At the r2SCAN meta-GGA level, Bi_Ti in trirutile TiLi2F6 (site fraction 1/4) shows a total magnetization of the cell of 1 μB and a maximum site-projected spin moment of 0.141 μB.

At the revPBE level, Al substituting for Si (site 3 of 4) in SiO2 in P1 (1 in 8) shows a total magnetization of the cell of 1 μB and a maximum site-projected spin moment of 0.295 μB.

At the PBE+D4 level, V_Bi (q = 0) in Bi2LuO4Cl in #123 (32-atom supercell) (remark: doubtful) shows a total magnetization of the cell of 1.857 μB and a maximum site-projected spin moment of 0.199 μB.

At the r2SCAN meta-GGA level, V_Li (q = 0) (next to 6 Cl) in Li5Cl4Br in #139 (50-atom supercell) (remark: doubtful: the moment doesn't fit the electron count, so bands are partly filled on this k-mesh) shows a total magnetization of the cell of 0.673 μB and a maximum site-projected spin moment of 0.061 μB.